Computed values

formula; symmetry; system; theory; remark; result
CsRbCa2As2; P4mm; -; r²SCAN+SOC; -; mean atomic volume 36.2 A^3/atom
AlBSb2; Pmn2_1; -; LDA; -; mean atomic volume 22.4 A^3/atom
RuPt; P4/mmm; +3.6% shear deformation between [100] and [001]; vdW-DF3-opt2; -; "electronic DOS in a window of about ±0.2 eV centered on the Fermi energy 1.395 states/eV per atom; average band velocity magnitude at EF 4.663 10⁵ m/s; strain-induced change in total energy 12.71 meV/atom; shear stress τ 7.642 GPa"
PbS2 (lead(IV) sulfide); Pnnm; -; TM; -; calculated smallest direct gap 0.976 eV
W2CrSe4Te2; P3m1; -3.6% uniaxial strain along [0001]; r²SCAN+rVV10; "not the ground state; doubtful"; "lattice parameter a 3.353 angstrom; lattice parameter c 20.02 angstrom; density 8.441 g/cc; mean distance to the closest neighbouring atom 2.554 angstrom; shortest center-to-vertex distance in the Se coordination polyhedron 2.538 angstrom; first-shell Se bond distance (max.) 2.539 angstrom"
Hf2SnPtSe8; P2/m; uniaxial [100] strain of -1.2%; r²SCAN+D3(BJ); -; mean atomic volume 24.7 A^3/atom
Nb2TaMo3; P4mm; -; HSEsol; -; calculated bandgap 0.00 eV
CsAuCaTe2; Cmme; -; HSE06; -; calculated bandgap 2.64 eV
ordered Cd0.2Hg0.4Zn0.4S; R3m; -; PET-MAD-S 1.6 (machine-learned potential); -; "G_VRH 18.77 GPa; E_VRH 51.15 GPa; elastic tensor component C11 83.32 GPa; elastic tensor component C12 49.40 GPa; elastic tensor component C13 45.71 GPa; elastic tensor component C33 114.6 GPa"
Ba2Rh2Ga; R-3m; -; PBEsol; without LO-TO splitting; highest-frequency Γ mode without LO–TO splitting 217 cm⁻¹
MnCo; Pmma; -0.5% biaxial strain parallel to (001); MEAM (force field); -; mean atomic volume 11.4 A^3/atom
ordered Mg0.6Zn0.4Te; I-4m2; -; M05-2X; -; calculated bandgap 4.83 eV